Within r²SCAN molecular dynamics, the recoil ejection of SiHF2 from the surface of (111) face of silicon with every top atom singly terminated by hydrogen and a subsequent HF loading of 1.7 nm⁻² (1.15 nm² cell, 0 K, initial velocity along the outward normal given to the whole SiHF₂ unit, which is anchored by 1 Si-Si bond and whose Si sits 0.65 Å below the top atom) (remark: not checked against measurements) is found to have an estimated outward kinetic energy Ek retained by SiHF₂ after ejection by a recoil of 4.473 eV of 0.16 eV.